First-principles data

At the DD-PBE0 on HSE06 geometries level, P on Si's site in β-Si3N4 [P63/m] (charge 0, spin 1/2, about C1 symmetry, nucleus: Si with 4 N at 1.73 Å, 4.9 Å from the atom with the most spin) (remark: this charge is never the stable one; the isotropic part lacks core polarization) shows an isotropic ²⁹Si hyperfine coupling a of -35.0 MHz and an axial ²⁹Si hyperfine coupling b (A∥ = a + 2b) of -1.86 MHz. According to LAK + Boltzmann transport with a constant mean free path, β-ZrSi (r²SCAN meta-GGA geometry, axes labelled b, a, c from longest to shortest) (remark: not checked against measurements) has a transverse orbital magnetoresistance Δρ/ρ (averaged over three axes, with field times mean free path at 100 T nm) of 2.2 %, a transverse orbital magnetoresistance Δρ/ρ (averaged over three axes, with field times mean free path at 1000 T nm) of 61 %, a longitudinal orbital magnetoresistance Δρ/ρ (averaged over three axes, with field times mean free path at 100 T nm) of 1.5 % and a longitudinal orbital magnetoresistance Δρ/ρ (averaged over three axes, with field times mean free path at 1000 T nm) of 26 %. At the LC-ωPBE-D3(BJ)/SMD//B3LYP-D4 with no outer waters and a literature proton hydration energy level, the aqueous half-reaction [MoO(OH)(H2O)4]²⁺ + e⁻ ⇌ [Mo(OH)3(H2O)3]⁺ (remark: the same calculation in ωB97M-V/SMD missed its lab check; the method's mean absolute error on like measurements is 0.44 V) shows a standard reduction potential vs SHE of 0.31 V. According to rev-vdW-DF2//r2SCAN+rVV10, an inhibitor layer of pyridine (bound by pyridine + H* → C5H6N*) on amorphous TiO2 with 4.1×10¹⁴ OH/cm² (simulation cell cross-section 1.46 nm²) (remark: r2SCAN+rVV10 missed its lab check on layers' densities and losses; one more molecule would fit; one patch of a glass that a learned potential made) has a reaction energy per added molecule (from 0.7 to 1.4 per nm²) of -0.97 eV and a reaction energy per added molecule (from 1.4 to 2 per nm²) of -0.71 eV. According to B2GP-PLYP-D3(BJ)//ωB97X-D3(BJ), the gas-phase electron–AsH2Br collision process yielding the AsHBr⁺ fragment ion, a neutral H atom and 2 free electrons (remark: not checked against measurements) has a thermochemical threshold energy at 0 K of 11.56 eV. According to DFT (PBEsol), the asymmetric 45° grain boundary (11 -2 -9 -8)/(-3 10 -7 -12) in hcp Ru (remark: not checked against measurements) has a grain boundary energy of 2.35 J/m². At the r2SCAN+rVV10 level, the reaction O-H* + BCl3 → O-BCl2* + HCl on amorphous SiO2 with 4.1 OH per nm² (1.45 nm² cell) (remark: one patch of a glass that a learned potential made; the slab has a lower form) shows a Bader charge of the reacting B atom at the transition state of 2.17 e and a Bader charge of the reacting Cl atom at the transition state of -0.64 e. At the HSE06 ΔSCF level, an O atom (bonded to 2 Si at 1.61 to 1.62 Å with an angle of 122°; 5.9 Å into the amorphous SiO2 from the interface) in a stack of amorphous SiO2 on an amorphous InGaZnO4 substrate (structural model 2) (remark: atoms' shifts narrowly missed their lab check; one small model of the interface; includes this model's interface dipole) shows a core-level O 1s binding-energy shift (relative to the mean line inside the amorphous InGaZnO4) of 1.67 eV. According to DFT-LDA, La-doped tetragonal (P42/nmc) Hf0.5Zr0.5O2 with La on 6.25% of cation sites and compensating vacancies on 1.56% of O sites (in-plane lattice fixed to the polar phase's (001) plane at -1% biaxial strain, most stable orientation of this phase, one Hf15Zr15La2O63 special quasirandom structure) (remark: the same calculation in r2SCAN+rVV10 missed its lab check) has a mean static permittivity (at fixed strain) of 46.6, a static permittivity normal to the film (at fixed strain, with its fourfold axis in the film's plane) of 57.2, a lowest principal static permittivity (at fixed strain) of 22.1, a middle principal static permittivity (at fixed strain) of 54.3 and a highest principal static permittivity (at fixed strain) of 63.5. At the r2SCAN meta-GGA level, N at the coincidence interface of Ir(111) with TiN(001) (most stable site, one solute atom per 1.02 nm², matched at 16:11 surface cells, rotated by 4.3°, TiN strained by 3.6% and 0.3%) (remark: an idealized interface, with no sites tried inside the TiN) shows a shortest N-Ti distance from the solute of 1.93 Å, a shortest N-Ir distance from the solute of 1.93 Å, a shortest N-N distance from the solute of 2.35 Å, a Bader charge of the N solute of -1.07 e and a Voronoi volume of the N solute of 9.2 Å³. According to BEEF-vdW on rev-vdW-DF2 geometries, an ordered monolayer of the silanetriol C12H28O3Si (O-H* + R-Si(OH)3 → O-Si(OH)2R* + H2O, R = dodecyl) on hydroxylated (0001) surface of α-Al2O3 with a bridging OH coverage of 15.3 per nm² (5.11 × 10¹⁴ molecules/cm², 1 per cell) (remark: this kind of calculation missed its lab check; such changes were mostly too negative; the silanes aren't cross-linked) has a change in work function on coating (the step in the vacuum level, with no band bending) of 1.02 eV. At the B2GP-PLYP-D3(BJ)//ωB97X-D3(BJ) level, the gas-phase dissociation SiH2I2 → SiHI2 + H (remark: not checked against measurements) shows a bond dissociation energy at 0 K of 3.57 eV. At the PBEsol + Boltzmann transport with a constant relaxation time level, LuRh3C [Pm-3m, cubic] (r2SCAN-relaxed structure) (remark: the same calculation in r2SCAN missed its lab check on Hall coefficients for a constant mean free path; the mean Hall coefficient's sign depends on the scattering that is assumed) shows an ordinary weak-field Hall coefficient at 295 K (negative if electron-like) of 79.4 ×10⁻¹⁰ m³/C. According to transition-state theory on rev-vdW-DF2 with r2SCAN+rVV10's prefactor, an adsorbed Ag monomer on Si(100)-(2×1) with one Cl at each end of every surface dimer (remark: the same calculation in r2SCAN+rVV10 missed its lab check on barriers) has a rate per path of hopping in the easiest direction (25 °C) of 2.1e+09 s⁻¹, a rate per path of hopping in the easiest direction (100 °C) of 7.1e+09 s⁻¹ and a rate per path of hopping in the easiest direction (250 °C) of 2.9e+10 s⁻¹. According to ωB97M-V//PBE0-D3(BJ), gaseous Cr(CO)3 (remark: a ground state's spin is unsure) has a ground-state spin multiplicity of 5. According to harmonic transition-state theory on optB88-vdW//rev-vdW-DF2, CH3CH2OH* dissociation to CH3CHOH* + H* on CH2CHCHCH2/Mo(110) with 1.8 CH2CHCHCH2 species/nm² (cell cross-section 1.12 nm^2) (remark: the same calculation in rev-vdW-DF2 missed its lab check on clean surfaces' barriers; any barrier to entering the layer is left out) has a log10 of the reaction probability per collision from the gas (300 °C, if the layer doesn't block it) of -2.0. At the r2SCAN meta-GGA level, Ge on La's site in cubic La2O3 [Ia-3] (on the 8a site with 6 O neighbours at a mean 2.45 Å) shows a Bader charge of the Ge atom (defect charge +1) of 2.36 e and a Bader charge of the Ge atom (defect charge -1) of 1.24 e. At the PBE0-D3(BJ)//ωB97X-D3(BJ) level, gaseous Al(SiMe3)Cl2 (name: dichloro(trimethylsilyl)aluminium) (remark: not checked against measurements) shows a vertical ionization energy of 9.18 eV, an adiabatic ionization energy of 8.37 eV, a vertical electron affinity of 0.25 eV, an adiabatic electron affinity of 1.05 eV and an anion vertical detachment energy of 1.97 eV. At the r2SCAN+rVV10 level, GaN, layered hexagonal, buckling suppressed by constraint, La dopant on 33.3% of cation sites (film constrained in plane to the (0001) net of the wurtzite phase, equibiaxial strain +1%, alloy modeled by one Ga32La16N48 SQS) (remark: not checked against measurements) shows a lattice constant a of 3.466 Å and a lattice constant c of 5.830 Å. At the harmonic transition-state theory on rev-vdW-DF2 level, CH3OH_ads → CH2OH_ads + H_ads on silicon-terminated NbSi2(10-12) (remark: this method missed its lab check on barriers) shows a log10 of the forward rate constant in s⁻¹ (200 °C) of 0.7, a log10 of the forward rate constant in s⁻¹ (300 °C) of 2.7, a log10 of the forward rate constant in s⁻¹ (400 °C) of 4.2, a log10 of the backward rate constant in s⁻¹ (300 °C, per site at unit coverages) of -0.2 and a log10 of the reaction probability per collision from the gas (300 °C) of -8.6. At the BEEF-vdW on rev-vdW-DF2 geometries level, an ordered monolayer of the sulfonic acid C18H38O3S (R-SO3H → RSO3* + H*, R = octadecyl, H* on a surface anion) on bare Cu2O(111) (remark: not checked against measurements; a non-stoichiometric surface may be more stable; a small difference, which magnifies errors; at one density or more, not every molecule is bonded to the surface; at one density or more, protons moved, so the layer isn't quite the equation's product; at one density or more, includes a rearrangement of the surface) shows a reaction energy per added molecule (on going from 3.23 to 4.84 per nm², negative if favourable) of -1.0 eV. According to DFT (PBEsol), Co [P6_3/mmc, hexagonal] (compressed along the [10-10] axis, cell otherwise free to relax) has a strain energy (at 9% compressive strain) of 85.5 meV/atom, a strain energy (at 9.2% compressive strain) of 89.5 meV/atom, a strain energy (at 9.5% compressive strain) of 93.4 meV/atom and a strain energy (at 10% compressive strain) of 100.1 meV/atom. According to LC-ωPBE-D3(BJ)/SMD//B3LYP-D4, the aqueous cleavage of the Si-C bond of Si(OH)3-C≡CH (a cluster model of a low-k film, as made or after a plasma) by water (pure water, 3 explicit water molecules added, via the associative pathway) (remark: this method missed its lab check) has a Gibbs energy of the reactant complex relative to the separated reactants (25 °C) of 11.5 kJ/mol, a Gibbs energy of the first transition state relative to the separated reactants (Si-O forms and 2 H transfers, 25 °C) of 79.2 kJ/mol, a Gibbs energy of the intermediate relative to the separated reactants (adduct, 25 °C) of 75.6 kJ/mol, a Gibbs energy of the second transition state relative to the separated reactants (Si-C breaks and 2 H transfers, 25 °C) of 110.2 kJ/mol and a Gibbs energy of the product complex relative to the separated reactants (25 °C) of -47.7 kJ/mol. At the RPBE on rescaled r2SCAN geometries level, a substrate-free layer, 1.13 nm thick, parallel to the (110) plane of MoSi2 [I4/mmm, tetragonal] ([1-10] transport, 5 ML slab, 300 K) (remark: not checked against measurements) shows a ballistic conductance per width of 5.66 G₀/nm, a ballistic conductance per cross-sectional area of 0.384 ×10¹⁵ S/m², a ratio to the bulk's ballistic conductance per area of 3.32 and a ratio to the bulk's conductivity (at the same constant relaxation time) of 2.37. According to r2SCAN + Boltzmann transport with a constant relaxation time, L10 PtHg (r2SCAN-relaxed structure) (remark: this method missed its lab check on Hall coefficients for a constant mean free path; the mean Hall coefficient's sign depends on the scattering that is assumed) has an ordinary weak-field Hall coefficient at 295 K (negative if electron-like) (field along a) of -0.403 ×10⁻¹⁰ m³/C, an ordinary weak-field Hall coefficient at 295 K (negative if electron-like) (field along c) of 1.18 ×10⁻¹⁰ m³/C and an ordinary weak-field Hall coefficient at 295 K (negative if electron-like) (averaged over directions) of 0.126 ×10⁻¹⁰ m³/C. At the r2SCAN meta-GGA level, a substitutional Tc impurity at the Ga site in GaP (N↑ − N↓ equivalent to 1 μB at q = +1 and 0 μB at q = 0) (remark: this method missed its lab check) shows a transition level above valence band (+1/0) of 0.07 eV and a transition level below conduction band (+1/0) of 1.78 eV. According to PBE0-D3(BJ)//ωB97X-D3(BJ), gas-phase ligand exchange between MoO2Br2 and AlI3 to form MoO2BrI and AlBrI2 (remark: not checked against measurements) has a reaction enthalpy at 298 K of -4.5 kJ/mol. At the ωB97M-V/SMD//B3LYP-D4 with no outer waters level, [MoO2F2(H2O)2] in aqueous solution (distorted octahedron, spin multiplicity 1) shows an intrinsic atomic orbital charge on Mo of 1.98 e, a mean intrinsic atomic orbital charge per F ligand of -0.55 e, a mean intrinsic atomic orbital charge per oxo ligand of -0.57 e, a mean intrinsic atomic orbital charge per water ligand of 0.13 e and an intrinsic atomic orbital charge on the most positive H of 0.439 e. At the r2SCAN+rVV10 level, a C DB backed by three Si atoms near the 4H-SiC(1-100)/SiO2 interface (0.2 Å into the 4H-SiC from interface 1, total charge 0, reaction: C• + H2 → C-H + H) (remark: one path at one site in one model; the same calculation in HSE06 missed its lab check) shows a forward barrier of 0.50 eV, a reverse barrier of 0.40 eV and a reaction energy (final less initial state) of 0.09 eV. According to r2SCAN meta-GGA, the (311) twinning boundary in the MnP-type phase of NiSi (remark: not checked against measurements) has a grain boundary energy of 1.033 J/m² and an excess volume per area of 0.26 Å. At the HSE06 hybrid DFT level, B on Zr's site in ZrO2 [P42/nmc] (remark: a further charge may be stable; not checked against measurements) shows a highest stable charge of 3 e and a lowest stable charge of -1 e. According to r2SCAN meta-GGA, Mg2Cu3Si [P63/mmc] (r2SCAN structure) has a mean Fermi velocity of 8.79 ×10⁵ m/s.